| formula | case | method | remark | Ni 2p3/2 binding energy shift relative to the substrate peak [eV] |
|---|---|---|---|---|
| clean (010) face of orthorhombic NiSi (Pnma, shortest axis b) | surface Ni atom (bonded to 4 Si, and to C of the adsorbate; 0.3 Å above the adsorbate-free surface's top heavy atom) beside intact adsorbed CO, surface concentration Γ = 0.89 nm⁻² | RPBE ΔSCF on r2SCAN+rVV10 geometries | its lab check passed, but had no case like this; the thin slab distorts; the surface is metastable, as it has a lower form | -0.03 |